Relaxed structures from a DFT study of atomic F adsorbed on Al-terminated Al3Ta(110) precovered with 2.9 C2H5 per nm²

They can include metastable forms and reference structures, such as a clean host or a free molecule. Learned potentials proposed many of the starting structures, and made any amorphous part.

A slab (Al66C8FH20Ta18), relaxed in rev-vdW-DF2 with the first 48 atoms held:
113
Lattice="10.8783 0 0 -2.7196 12.8247 0 0 0 25" pbc="T T F"
Al 1.36 2.138 6
Al 4.079 2.138 6
Al 6.799 2.138 6
Al 9.518 2.138 6
Al -1.36 6.412 6
Al 1.36 6.412 6
Al 4.079 6.412 6
Al 6.799 6.412 6
Al -1.36 10.687 6
Al 1.36 10.687 6
Al 4.079 10.687 6
Al 6.799 10.687 6
Al 0 0 7.36
Ta 2.72 0 7.36
Al 5.439 0 7.36
Ta 8.159 0 7.36
Ta 0 4.275 7.36
Al 2.72 4.275 7.36
Ta 5.439 4.275 7.36
Al 8.159 4.275 7.36
Al 0 8.55 7.36
Ta 2.72 8.55 7.36
Al 5.439 8.55 7.36
Ta 8.159 8.55 7.36
Al 1.36 2.138 8.72
Al 4.079 2.138 8.72
Al 6.799 2.138 8.72
Al 9.518 2.138 8.72
Al -1.36 6.412 8.72
Al 1.36 6.412 8.72
Al 4.079 6.412 8.72
Al 6.799 6.412 8.72
Al -1.36 10.687 8.72
Al 1.36 10.687 8.72
Al 4.079 10.687 8.72
Al 6.799 10.687 8.72
Ta 0 0 10.079
Al 2.72 0 10.079
Ta 5.439 0 10.079
Al 8.159 0 10.079
Al 0 4.275 10.079
Ta 2.72 4.275 10.079
Al 5.439 4.275 10.079
Ta 8.159 4.275 10.079
Ta 0 8.55 10.079
Al 2.72 8.55 10.079
Ta 5.439 8.55 10.079
Al 8.159 8.55 10.079
Al 1.348 2.138 11.367
Al 6.795 2.139 11.369
Al -1.343 6.409 11.426
Al 1.38 6.405 11.432
Al 4.089 6.404 11.429
Al 6.81 6.411 11.424
Al -1.37 10.689 11.373
Al 4.074 10.682 11.366
Al 4.081 2.134 11.481
Al 9.512 2.137 11.489
Al 1.348 10.691 11.492
Al 6.795 10.689 11.491
Ta 2.654 0.019 12.739
Ta 2.749 8.555 12.737
Ta 5.377 12.822 12.733
Ta 0.029 4.271 12.767
Ta 5.473 4.277 12.763
Ta 8.189 8.558 12.773
Al 2.757 4.213 12.92
Al 5.367 0.008 13.004
Al 10.8 0.004 12.998
Al 8.197 4.24 13.02
Al 0.047 8.591 13.047
Al 5.467 8.58 13.031
Al 1.341 2.129 13.97
Al 6.793 2.127 13.96
Al -1.365 10.713 13.965
Al 4.055 10.701 13.952
Al -1.34 6.399 14.065
Al 1.37 6.402 14.119
Al 4.12 6.38 14.119
Al 6.835 6.404 14.061
Al 4.069 2.116 14.362
Al 9.492 2.104 14.358
Al 1.342 10.736 14.359
Al 6.781 10.718 14.357
F 2.74 6.14 15.404
C 4.111 2.13 16.378
C 9.587 2.052 16.374
C 1.37 10.74 16.377
C 6.772 10.727 16.373
H 0.629 1.039 16.686
H 6.048 1.163 16.741
H 8.969 1.198 16.701
H 3.505 1.274 16.721
H 0.741 2.816 16.693
H 6.125 2.941 16.701
H 3.574 3.042 16.702
H 9.071 2.963 16.731
H 1.807 9.778 16.699
H 7.2 9.762 16.7
H 2.085 11.523 16.693
H 7.49 11.505 16.696
H -0.442 11.923 16.73
H 4.962 11.918 16.706
H -0.707 10.167 16.794
H 4.691 10.164 16.777
C 0.107 1.962 16.993
C 5.503 2.084 17.017
C 0.012 10.968 17.047
C 5.41 10.964 17.032
H 0.084 1.961 18.096
H 5.465 2.109 18.119
H 0.082 10.993 18.148
H 5.471 10.994 18.133

A slab (Al66C8FH20Ta18), relaxed in rev-vdW-DF2 with the first 48 atoms held:
113
Lattice="10.8783 0 0 -2.7196 12.8247 0 0 0 25" pbc="T T F"
Al 1.36 2.138 6
Al 4.079 2.138 6
Al 6.799 2.138 6
Al 9.518 2.138 6
Al -1.36 6.412 6
Al 1.36 6.412 6
Al 4.079 6.412 6
Al 6.799 6.412 6
Al -1.36 10.687 6
Al 1.36 10.687 6
Al 4.079 10.687 6
Al 6.799 10.687 6
Al 0 0 7.36
Ta 2.72 0 7.36
Al 5.439 0 7.36
Ta 8.159 0 7.36
Ta 0 4.275 7.36
Al 2.72 4.275 7.36
Ta 5.439 4.275 7.36
Al 8.159 4.275 7.36
Al 0 8.55 7.36
Ta 2.72 8.55 7.36
Al 5.439 8.55 7.36
Ta 8.159 8.55 7.36
Al 1.36 2.138 8.72
Al 4.079 2.138 8.72
Al 6.799 2.138 8.72
Al 9.518 2.138 8.72
Al -1.36 6.412 8.72
Al 1.36 6.412 8.72
Al 4.079 6.412 8.72
Al 6.799 6.412 8.72
Al -1.36 10.687 8.72
Al 1.36 10.687 8.72
Al 4.079 10.687 8.72
Al 6.799 10.687 8.72
Ta 0 0 10.079
Al 2.72 0 10.079
Ta 5.439 0 10.079
Al 8.159 0 10.079
Al 0 4.275 10.079
Ta 2.72 4.275 10.079
Al 5.439 4.275 10.079
Ta 8.159 4.275 10.079
Ta 0 8.55 10.079
Al 2.72 8.55 10.079
Ta 5.439 8.55 10.079
Al 8.159 8.55 10.079
Al 1.348 2.138 11.367
Al 6.794 2.14 11.369
Al -1.343 6.409 11.426
Al 1.38 6.405 11.432
Al 4.089 6.405 11.429
Al 6.81 6.411 11.423
Al -1.371 10.69 11.372
Al 4.074 10.682 11.368
Al 4.081 2.134 11.481
Al 9.512 2.138 11.489
Al 1.348 10.69 11.492
Al 6.795 10.689 11.491
Ta 2.653 0.018 12.74
Ta 8.096 -0.001 12.733
Ta 2.749 8.554 12.738
Ta 0.029 4.271 12.767
Ta 5.473 4.278 12.762
Ta 8.189 8.559 12.771
Al 2.757 4.213 12.919
Al 5.366 0.009 13.004
Al 10.8 0.007 12.995
Al 8.197 4.241 13.02
Al 0.047 8.59 13.046
Al 5.469 8.582 13.032
Al 1.342 2.129 13.972
Al 6.793 2.128 13.96
Al -1.369 10.712 13.964
Al 4.054 10.699 13.954
Al -1.341 6.4 14.065
Al 1.37 6.402 14.12
Al 4.121 6.38 14.119
Al 6.836 6.406 14.059
Al 4.071 2.12 14.362
Al 9.493 2.107 14.358
Al 1.34 10.738 14.358
Al 6.776 10.732 14.357
F 2.74 6.138 15.404
C 9.578 2.033 16.372
C 4.106 2.139 16.377
C 1.368 10.733 16.376
C 6.806 10.739 16.377
H 9.022 1.129 16.677
H 0.687 1.159 16.685
H 3.582 1.228 16.715
H 0.668 2.939 16.718
H 8.992 2.896 16.741
H 3.481 2.994 16.699
H 6.028 3.141 16.708
H 7.813 8.815 16.671
H 1.802 9.769 16.693
H 5.894 11.258 16.723
H 7.652 11.377 16.695
H 2.085 11.514 16.692
H -0.442 11.919 16.734
H 6.125 1.365 16.751
H 6.048 8.719 16.753
H -0.709 10.162 16.793
C 0.096 2.037 17.001
C 5.492 2.229 17.023
C 6.913 9.351 17.015
C 0.01 10.963 17.048
H 0.065 2.014 18.104
H 5.445 2.25 18.125
H 6.959 9.402 18.116
H 0.081 10.983 18.149

A slab (Al66C8FH20Ta18), relaxed in rev-vdW-DF2 with the first 48 atoms held:
113
Lattice="10.8783 0 0 -2.7196 12.8247 0 0 0 25" pbc="T T F"
Al 1.36 2.138 6
Al 4.079 2.138 6
Al 6.799 2.138 6
Al 9.518 2.138 6
Al -1.36 6.412 6
Al 1.36 6.412 6
Al 4.079 6.412 6
Al 6.799 6.412 6
Al -1.36 10.687 6
Al 1.36 10.687 6
Al 4.079 10.687 6
Al 6.799 10.687 6
Al 0 0 7.36
Ta 2.72 0 7.36
Al 5.439 0 7.36
Ta 8.159 0 7.36
Ta 0 4.275 7.36
Al 2.72 4.275 7.36
Ta 5.439 4.275 7.36
Al 8.159 4.275 7.36
Al 0 8.55 7.36
Ta 2.72 8.55 7.36
Al 5.439 8.55 7.36
Ta 8.159 8.55 7.36
Al 1.36 2.138 8.72
Al 4.079 2.138 8.72
Al 6.799 2.138 8.72
Al 9.518 2.138 8.72
Al -1.36 6.412 8.72
Al 1.36 6.412 8.72
Al 4.079 6.412 8.72
Al 6.799 6.412 8.72
Al -1.36 10.687 8.72
Al 1.36 10.687 8.72
Al 4.079 10.687 8.72
Al 6.799 10.687 8.72
Ta 0 0 10.079
Al 2.72 0 10.079
Ta 5.439 0 10.079
Al 8.159 0 10.079
Al 0 4.275 10.079
Ta 2.72 4.275 10.079
Al 5.439 4.275 10.079
Ta 8.159 4.275 10.079
Ta 0 8.55 10.079
Al 2.72 8.55 10.079
Ta 5.439 8.55 10.079
Al 8.159 8.55 10.079
Al 1.374 2.138 11.397
Al 4.093 2.138 11.414
Al 6.814 2.134 11.4
Al 1.354 6.41 11.371
Al 6.794 6.412 11.37
Al 1.35 10.686 11.369
Al 6.787 10.691 11.368
Al 9.535 2.135 11.474
Al 4.077 6.418 11.488
Al 9.513 6.409 11.498
Al -1.371 10.69 11.492
Al 4.071 10.686 11.493
Ta 2.655 8.548 12.732
Ta 8.093 8.555 12.737
Ta 2.747 0.002 12.767
Ta 8.174 0.007 12.754
Ta 0.047 4.261 12.758
Ta 5.476 4.277 12.766
Al 0.022 0.008 13.01
Al 2.769 4.325 13.002
Al 8.211 4.279 13.026
Al -0.074 8.546 13.002
Al 5.363 8.556 13.004
Al 2.748 12.779 13.008
Al 4.112 2.142 14.049
Al 6.807 2.107 14.019
Al 1.417 2.162 14.018
Al 1.341 6.419 13.962
Al 6.795 6.43 13.964
Al 1.355 10.669 13.966
Al 6.782 10.693 13.964
Al 9.548 2.152 14.304
Al 4.064 6.447 14.358
Al 9.51 6.427 14.374
Al -1.38 10.652 14.358
Al 4.058 10.664 14.36
F 9.585 2.08 16.002
C 4.055 6.45 16.374
C 9.475 6.416 16.389
C -1.301 10.632 16.372
C 4.181 10.629 16.373
H 6.302 10.133 16.645
H -1.003 5.436 16.702
H 4.461 5.476 16.7
H 7.378 5.885 16.749
H -0.675 7.174 16.733
H 4.785 7.212 16.704
H 7.681 7.638 16.715
H 2.265 7.676 16.7
H 3.794 9.646 16.695
H -1.81 9.707 16.696
H 0.733 9.87 16.698
H 3.459 11.38 16.744
H -1.93 11.472 16.722
H 0.615 11.648 16.7
H 5.955 11.882 16.69
H 1.958 5.925 16.759
C 2.691 6.71 17.022
C 8.107 6.669 17.028
C 0.094 10.722 16.998
C 5.564 10.89 16.975
H 2.745 6.731 18.124
H 8.151 6.674 18.131
H 0.062 10.715 18.101
H 5.559 10.851 18.078

A slab (Al66C8FH20Ta18), relaxed in rev-vdW-DF2 with the first 48 atoms held:
113
Lattice="10.8783 0 0 -2.7196 12.8247 0 0 0 25" pbc="T T F"
Al 1.36 2.138 6
Al 4.079 2.138 6
Al 6.799 2.138 6
Al 9.518 2.138 6
Al -1.36 6.412 6
Al 1.36 6.412 6
Al 4.079 6.412 6
Al 6.799 6.412 6
Al -1.36 10.687 6
Al 1.36 10.687 6
Al 4.079 10.687 6
Al 6.799 10.687 6
Al 0 0 7.36
Ta 2.72 0 7.36
Al 5.439 0 7.36
Ta 8.159 0 7.36
Ta 0 4.275 7.36
Al 2.72 4.275 7.36
Ta 5.439 4.275 7.36
Al 8.159 4.275 7.36
Al 0 8.55 7.36
Ta 2.72 8.55 7.36
Al 5.439 8.55 7.36
Ta 8.159 8.55 7.36
Al 1.36 2.138 8.72
Al 4.079 2.138 8.72
Al 6.799 2.138 8.72
Al 9.518 2.138 8.72
Al -1.36 6.412 8.72
Al 1.36 6.412 8.72
Al 4.079 6.412 8.72
Al 6.799 6.412 8.72
Al -1.36 10.687 8.72
Al 1.36 10.687 8.72
Al 4.079 10.687 8.72
Al 6.799 10.687 8.72
Ta 0 0 10.079
Al 2.72 0 10.079
Ta 5.439 0 10.079
Al 8.159 0 10.079
Al 0 4.275 10.079
Ta 2.72 4.275 10.079
Al 5.439 4.275 10.079
Ta 8.159 4.275 10.079
Ta 0 8.55 10.079
Al 2.72 8.55 10.079
Ta 5.439 8.55 10.079
Al 8.159 8.55 10.079
Al 1.373 2.13 11.392
Al 6.809 2.144 11.392
Al 9.532 2.133 11.41
Al 1.355 6.413 11.367
Al 6.803 6.411 11.371
Al 1.351 10.693 11.399
Al 4.074 10.682 11.428
Al 6.78 10.674 11.408
Al 4.089 2.143 11.498
Al -1.356 6.424 11.495
Al 4.068 6.401 11.48
Al -1.373 10.683 11.499
Ta 8.103 8.553 12.736
Ta 2.719 0.007 12.754
Ta 8.159 0.006 12.751
Ta 0.04 4.271 12.765
Ta 5.492 4.29 12.751
Ta 2.676 8.552 12.753
Al 5.389 8.479 12.902
Al 5.434 0.058 13.031
Al 2.778 4.259 13.03
Al 8.213 4.332 13.001
Al -0.064 8.571 13.03
Al 8.162 12.746 13.037
Al 1.361 2.096 13.999
Al 9.533 2.143 14.042
Al 6.839 2.179 14.004
Al 1.353 6.419 13.959
Al 6.814 6.427 13.97
Al 1.35 10.71 14.011
Al 6.77 10.617 14.086
Al 4.043 10.651 14.124
Al 4.107 2.155 14.366
Al -1.359 6.443 14.363
Al 4.081 6.408 14.357
Al -1.375 10.65 14.381
F 5.414 10.391 15.403
C 4.081 2.173 16.383
C -1.357 6.444 16.381
C 4.085 6.461 16.372
C -1.359 10.687 16.401
H 4.595 1.251 16.714
H 2.045 1.435 16.739
H 4.718 3.015 16.707
H -0.914 5.484 16.701
H 4.487 5.49 16.715
H -0.653 7.232 16.707
H 4.825 7.224 16.675
H 7.694 7.607 16.73
H 2.328 7.725 16.714
H -1.833 9.749 16.741
H -2.038 11.504 16.712
H 0.502 11.796 16.744
H 2.187 3.21 16.769
H 7.447 5.847 16.775
H 1.979 5.983 16.771
H 0.689 10.028 16.823
C 2.701 2.272 17.042
C 2.733 6.749 17.032
C 8.155 6.654 17.041
C 0.009 10.864 17.068
H 2.755 2.246 18.144
H 8.215 6.668 18.143
H 2.796 6.764 18.133
H -0.059 10.901 18.169

A slab (Al66C8FH20Ta18), relaxed in rev-vdW-DF2 with the first 48 atoms held:
113
Lattice="10.8783 0 0 -2.7196 12.8247 0 0 0 25" pbc="T T F"
Al 1.36 2.138 6
Al 4.079 2.138 6
Al 6.799 2.138 6
Al 9.518 2.138 6
Al -1.36 6.412 6
Al 1.36 6.412 6
Al 4.079 6.412 6
Al 6.799 6.412 6
Al -1.36 10.687 6
Al 1.36 10.687 6
Al 4.079 10.687 6
Al 6.799 10.687 6
Al 0 0 7.36
Ta 2.72 0 7.36
Al 5.439 0 7.36
Ta 8.159 0 7.36
Ta 0 4.275 7.36
Al 2.72 4.275 7.36
Ta 5.439 4.275 7.36
Al 8.159 4.275 7.36
Al 0 8.55 7.36
Ta 2.72 8.55 7.36
Al 5.439 8.55 7.36
Ta 8.159 8.55 7.36
Al 1.36 2.138 8.72
Al 4.079 2.138 8.72
Al 6.799 2.138 8.72
Al 9.518 2.138 8.72
Al -1.36 6.412 8.72
Al 1.36 6.412 8.72
Al 4.079 6.412 8.72
Al 6.799 6.412 8.72
Al -1.36 10.687 8.72
Al 1.36 10.687 8.72
Al 4.079 10.687 8.72
Al 6.799 10.687 8.72
Ta 0 0 10.079
Al 2.72 0 10.079
Ta 5.439 0 10.079
Al 8.159 0 10.079
Al 0 4.275 10.079
Ta 2.72 4.275 10.079
Al 5.439 4.275 10.079
Ta 8.159 4.275 10.079
Ta 0 8.55 10.079
Al 2.72 8.55 10.079
Ta 5.439 8.55 10.079
Al 8.159 8.55 10.079
Al 1.344 2.137 11.387
Al 4.073 2.134 11.41
Al 6.788 2.139 11.39
Al -1.343 6.411 11.398
Al 1.374 6.409 11.428
Al 4.086 6.405 11.404
Al -1.363 10.69 11.372
Al 4.084 10.683 11.367
Al 9.504 2.144 11.493
Al 6.809 6.407 11.495
Al 1.354 10.687 11.483
Al 6.8 10.688 11.502
Ta 8.103 0.003 12.748
Ta 2.756 8.552 12.726
Ta 8.214 8.551 12.749
Ta 2.679 0.015 12.769
Ta 0.013 4.28 12.766
Ta 5.423 4.278 12.77
Al 2.719 4.26 12.891
Al 10.812 0.012 13.026
Al 8.157 4.284 13.023
Al 5.489 8.534 13.04
Al 0.06 8.596 13.022
Al 2.667 12.784 12.997
Al 6.756 2.115 13.999
Al 1.355 2.162 14.011
Al -1.32 6.433 14.013
Al -1.374 10.686 13.964
Al 4.075 10.687 13.953
Al 4.066 2.142 14.052
Al 1.369 6.41 14.119
Al 4.083 6.377 14.086
Al 1.356 10.697 14.347
Al 9.488 2.127 14.352
Al 6.832 6.433 14.369
Al 6.794 10.682 14.37
F 2.729 6.162 15.411
C 9.431 2.185 16.37
C 6.846 6.372 16.39
C 1.307 10.624 16.363
C 6.746 10.657 16.386
H 8.575 2.83 16.645
H 9.159 1.166 16.701
H 6.423 5.395 16.68
H 6.125 7.136 16.74
H 1.719 9.641 16.653
H 7.188 9.695 16.701
H -0.79 10.074 16.707
H 2.028 11.379 16.727
H 7.446 11.442 16.729
H -0.489 11.827 16.733
H 4.915 11.814 16.735
H 0.108 3.681 16.758
H 8.927 5.802 16.777
H 8.65 7.56 16.773
H 4.669 10.054 16.752
H 0.681 2.006 16.867
C -0.062 10.848 17.012
C 5.374 10.856 17.037
C -0.18 2.667 17.081
C 8.205 6.591 17.059
H -0.017 10.817 18.115
H 5.423 10.854 18.139
H -0.295 2.689 18.177
H 8.141 6.578 18.161
